Within r²SCAN, FeCu2SiS4 in #121 is found to have a first-order pressure coefficient of the electronic gap of -9.2 meV/GPa, a computed derivative of the band gap with respect to ln V of 0.80 eV, a computed dE_g^dir/d ln V of 0.95 eV, a logarithmic derivative of the magnetic moment with respect to volume of 0.13 and a bulk modulus B of 86.8 GPa. Within r²SCAN, hexagonal Y2O2S is found to have a first-order pressure coefficient of the electronic gap of 19.7 meV/GPa, a computed derivative of the band gap with respect to ln V of -2.49 eV, a computed dE_g^dir/d ln V of -2.91 eV and a bulk modulus B of 127 GPa. Within r²SCAN+U, langasite-type TaFe3Ba3Si2O14 is found to have a first-order pressure coefficient of the electronic gap of -8.7 meV/GPa, a computed derivative of the band gap with respect to ln V of 0.80 eV, a computed dE_g^dir/d ln V of 0.61 eV, a logarithmic derivative of the magnetic moment with respect to volume of 0.06 and a bulk modulus B of 92.1 GPa. PtRb2I6 in #225 was studied in r²SCAN+rVV10, where its first-order pressure coefficient of the electronic gap equals -170 meV/GPa, its computed derivative of the band gap with respect to ln V equals 2.75 eV, its computed dE_g^dir/d ln V equals 2.64 eV and its bulk modulus B equals 16.2 GPa. Within r²SCAN, Mg2GaTaN4 in Pmn21 is found to have a first-order pressure coefficient of the electronic gap of 28.6 meV/GPa, a computed derivative of the band gap with respect to ln V of -4.22 eV, a computed dE_g^dir/d ln V of -3.83 eV and a bulk modulus B of 148 GPa. MoSc2MgO6 in #1 was studied in r²SCAN+U, where its first-order pressure coefficient of the electronic gap equals -3.8 meV/GPa, its computed derivative of the band gap with respect to ln V equals 0.65 eV, its computed dE_g^dir/d ln V equals 0.70 eV, its logarithmic derivative of the magnetic moment with respect to volume equals 0.16 and its bulk modulus B equals 173 GPa. SnZn3Cs2As4 in #21 was studied in r²SCAN+rVV10, where its first-order pressure coefficient of the electronic gap equals 21.3 meV/GPa, its computed derivative of the band gap with respect to ln V equals -0.68 eV, its computed dE_g^dir/d ln V equals -1.07 eV and its bulk modulus B equals 31.8 GPa. Zn2SrO3 in #71 was studied in r²SCAN, where its first-order pressure coefficient of the electronic gap equals 19.0 meV/GPa, its computed derivative of the band gap with respect to ln V equals -2.51 eV, its computed dE_g^dir/d ln V equals -3.79 eV and its bulk modulus B equals 132 GPa.